With DFT-r2SCAN, we obtain for Rh in an interstitial position in 4H-SiC (μ_tot(q = +3) = 0 μB, μ_tot(q = +2) = 1 μB) (remark: such barriers missed their lab check, and real ones can be far lower) a Marcus capture barrier (electron capture at charge +3) of 2.49 eV, a classical capture barrier from the configuration-coordinate curves (hole capture at charge +2) of 0.00 eV and a Marcus capture barrier (hole capture at charge +2) of 0.00 eV.

Calculations on Ni incorporated on the Ga sublattice in GaN (μ_tot(q = 0) = 3 μB, μ_tot(q = -1) = 2 μB) with DFT-HSE06 (remark: such barriers missed their lab check, and real ones can be far lower) yield a Marcus capture barrier (electron capture at charge 0) of 0.47 eV, a classical capture barrier from the configuration-coordinate curves (hole capture at charge -1) of 0.66 eV and a Marcus capture barrier (hole capture at charge -1) of 0.57 eV.

Calculations on a substitutional Cu atom in Ge (μ_tot(q = 0) = 1 μB, μ_tot(q = -1) = 2 μB) with DFT-HSE06 (remark: the spin is unsure; such barriers missed their lab check, and real ones can be far lower) yield a Marcus capture barrier (electron capture at charge 0) of 2.11 eV and a Marcus capture barrier (hole capture at charge -1) of 0.07 eV.

Calculations on a pair made of a substitutional Sb atom and Cl in an interstitial position in Si (total spin moment of 1 μB in the +1 charge state and 0 μB in the 0 charge state, with a metastable structure in the 0 charge state) with DD-r²SCAN (remark: one charge is never the lowest (negative U); the pair isn't bound at some charges; one vibration describes it poorly; such barriers missed their lab check, and real ones can be far lower) yield a Marcus capture barrier (electron capture at charge +1) of 0.01 eV.